Calculated properties

When Sr2BiCl (space group R-3m) is calculated with r²SCAN+rVV10, the net magnetic moment μ is 0.00 Bohr magnetons per atom. We ran r2SCAN meta-GGA on CaSnF6 (space group Fm-3m) and found that its net magnetic moment μ is 0.00 Bohr magnetons per atom. When ZnAgYP2 (space group P3m1, #156) is calculated with BEEF-vdW, the net magnetic moment μ is 0.00 Bohr magnetons per atom. We ran r²SCAN+rVV10 on Sr2SbI (space group R-3m, #166) and found that its net magnetic moment μ is 0.00 Bohr magnetons per atom. We ran r2SCAN meta-GGA on LiGeB (space group F-43m, #216) and found that its net magnetic moment μ is 0.00 Bohr magnetons per atom. We ran r²SCAN+rVV10 on RbCu2TaTe4 (space group Ama2) and found that its net magnetic moment μ is 0.00 Bohr magnetons per atom. When NiNaH3 (space group Pm-3m, #221) is calculated with r2SCAN meta-GGA, the net magnetic moment μ is 0.00 Bohr magnetons per atom. We ran r2SCAN meta-GGA on O3-ScNaO2 and found that its net magnetic moment μ is 0.00 Bohr magnetons per atom. When Hg2MgCe (space group Fm-3m, #225) is calculated with r2SCAN meta-GGA (remark: the magnetic order is undecided), the net magnetic moment μ is 0.26 Bohr magnetons per atom. We ran r2SCAN meta-GGA on CaKAs (space group P4/nmm, #129) and found that its net magnetic moment μ is 0.00 Bohr magnetons per atom. We ran r2SCAN meta-GGA on AlPd2Y (space group Fm-3m, #225) and found that its net magnetic moment μ is 0.00 Bohr magnetons per atom. When KCdAs (space group P63/mmc) is calculated with r²SCAN+rVV10, the net magnetic moment μ is 0.00 Bohr magnetons per atom. When Heusler AlHfPd2 (space group Fm-3m, #225) is calculated with r2SCAN meta-GGA, the net magnetic moment μ is 0.00 Bohr magnetons per atom. When Hg3Li (space group P63/mmc, #194) is calculated with r2SCAN meta-GGA, the net magnetic moment μ is 0.00 Bohr magnetons per atom. When Hf2AuH2 (space group I4/mmm) is calculated with r2SCAN meta-GGA, the net magnetic moment μ is 0.00 Bohr magnetons per atom. When YOBr (space group C2/m) is calculated with r²SCAN+D4, the net magnetic moment μ is 0.00 Bohr magnetons per atom.